Simulation summary

AlCu intermetallic in R3̄m, (101̄0) face, 4.0 Å thick film
functional: DFT (PBE)
surface formation energy: 1.11 J/m2

lithium silver copper antimonide Li₄AgCuSb₂ in R3m, (112̄0) face, 11.5 Å thick film
functional: vdW-DF-C09
remark: doubtful: it includes the strain energy of another functional's geometry
surface formation energy: 0.80 J/m2

PtNi₃ intermetallic in P4/mmm, (110) face, 5.6 Å thick film
functional: PET-OMat-S (machine-learned potential)
surface formation energy: 2.21 J/m2

MnNiAl₂ intermetallic in P4/mmm, (110) face, 4.0 Å thick film
functional: DFT (PBEsol)
remark: doubtful: it includes the strain energy of another functional's geometry
surface formation energy: 2.01 J/m2

SiO2 in Pna21, (100) surface, 10.2 Å film
functional: PBE+D4
remark: doubtful: it includes the strain energy of another functional's geometry
surface formation energy: 2.03 J/m2
experiment: SiO2 (phase not stated): mean surface energy 0.3 J/m²

ordered Cs₀.₅Na₀.₅Cl(112̄0) in R3̄m, 8.9 Å thick film
functional: SCAN
remark: doubtful: it includes the strain energy of another functional's geometry
surface formation energy: 0.18 J/m2

cobalt hafnium silicide Co₂HfSi₂ in I4/mmm, (100) face, 7.4 Å thick film
functional: SCAN
remark: doubtful: it includes the strain energy of another functional's geometry
surface formation energy: 2.91 J/m2

Ag₂CuSn intermetallic in Pmn2₁, (100) face, 9.2 Å thick film
functional: DFT-LDA
surface formation energy: 0.92 J/m2

lanthanum copper germanide LaCu₂Ge₂ in I4/mmm, (100) face, 6.3 Å thick film
functional: PET-MAD-S 1.6 (machine-learned potential)
surface formation energy: 1.38 J/m2

RhCo4 in Immm, (010) surface, 3.5 Å film
functional: MACE-MPA-0 (machine-learned potential)
surface formation energy: 2.38 J/m2

Mn(110) in Fm3̄m, 16.1 Å thick film
functional: MEAM (force field)
surface formation energy: 1.52 J/m2

FeCoNi intermetallic in I4mm, (100) face, 6.1 Å thick film
functional: DFT (r2SCAN)
remark: doubtful: it includes the strain energy of another functional's geometry
surface formation energy: 2.53 J/m2

wurtzite InSb(101̄0), 8.0 Å thick film
functional: WC
remark: doubtful: it includes the strain energy of another functional's geometry
surface formation energy: 0.39 J/m2

reidite-type HfO₄Si(001), 10.5 Å thick film
functional: DFT (PBE)
surface formation energy: 0.89 J/m2

lautite (CuAsS) in Pnma, (010) surface, 3.8 Å film
functional: DFT (PBE)
surface formation energy: 0.31 J/m2

ordered PtIn₁.₅Al₀.₅(010) in Cmmm, 12.5 Å thick film
functional: PET-OMat-S (machine-learned potential)
surface formation energy: 0.91 J/m2

Pt₃Au₂Cu intermetallic in C2/m, (100) face, 8.5 Å thick film
functional: EAM (force field)
surface formation energy: 1.88 J/m2

lithium niobium bismuth oxide Li₂NbBiO₆ in R3̄, (112̄0) face, 5.2 Å thick film
functional: DFT (PBE)
remark: doubtful: it includes the strain energy of another functional's geometry
surface formation energy: 0.77 J/m2

niobium molybdenum silicide NbMoSi₄ in Cmmm, (100) face, 4.6 Å thick film
functional: DFT (PBE)
surface formation energy: 1.93 J/m2

Ag(111), 9.4 Å thick film
functional: CHGNet 0.3.0 (machine-learned potential)
surface formation energy: 0.48 J/m2
experiment: Ag (Fm-3m): mean surface energy 1.14 J/m² (crystal-vapor)

Au₄Ag intermetallic in C2/m, (001) face, 6.1 Å thick film
functional: PBE+D3
remark: doubtful: it includes the strain energy of another functional's geometry
surface formation energy: 1.53 J/m2

ordered Zr₁.₅Ti₀.₅N(010) in Amm2, 3.8 Å thick film
functional: DFT (r2SCAN)
surface formation energy: 2.29 J/m2

beta-N₄Si₃(0001) in P6₃/m, 7.3 Å thick film
functional: DFT (PBEsol)
surface formation energy: 2.90 J/m2
experiment: N4Si3 (phase not stated): mean surface energy 1.8 J/m² (clean powder)

CNTi₂(110) in P4/mmm, 4.3 Å thick film
functional: PW91
remark: doubtful: it includes the strain energy of another functional's geometry
surface formation energy: 1.65 J/m2